Calculated properties

compound  system  method  remark  absolute value of C_Q(¹⁷O), averaged over 24 sites [MHz]  smallest absolute ¹⁷O NQCC (C_Q) of 24 oxygen sites [MHz]  largest absolute ¹⁷O NQCC (C_Q) of 24 oxygen sites [MHz]  1σ variation over 24 sites in the unsigned ¹⁷O NMR quadrupolar coupling C_Q [MHz]  ¹⁷O NQCC magnitude abs(C_Q), averaged over the 6 sites where it is bonded to 3 Ga [MHz]  mean absolute ¹⁷O NQCC (C_Q) for the 3 sites with a first coordination shell of 2 In and 1 Ga [MHz]
amorphous In-Ga oxide (In:Ga = 1:2)  O atom (of those within 4 Å) whose 1s level changes most at an O vacancy holding one H (charge +1)  r²SCAN  such values missed their lab check; a learned potential made the glass; some sites aren't minima in HSE06; some sites include a lasting rearrangement of the glass  4.85  2.15  6.72  1.29  5.49  5.55